A neutral S vacancy in Al3S4 (Fd-3m) (56-atom cell) was studied in AM05, where its density of states within about 0.4 eV of the Fermi level equals 0.200 states/eV per atom.